Simulation summary

The (11-20) surface of In3Ga2As4Sb in R3m (6.4 Å film) was studied in HSE06, where its computed VBM–CBM gap equals 0.9 eV.